Compound, Symmetry, Method, Remark, Volume [Å³ per atom]
Ti2Si3C5, Cm, GGA-PBEsol, -, 11.3
Sn₄Ge₂PbSi, Cm, GFN1-xTB (tight binding), -, 30.6
tantalum molybdenum selenide TaMo₃Se₈, Pmm2, GFN1-xTB (tight binding), -, 19.5
Li2AlPt3Pd6, C2/m, HISS, -, 14.4
SrCF, C2/m, DFT-LDA, -, 16.6
TiTaNbMo₆ intermetallic, Fmm2, SevenNet-0 (machine-learned potential), -, 16.5
Ni₂PtPdFe₄Mn₄, Cm, GGA-PBEsol, doubtful, 11.5
CrFeCo₄ intermetallic, P1̄, MACE-MPA-0 (machine-learned potential), -, 10.9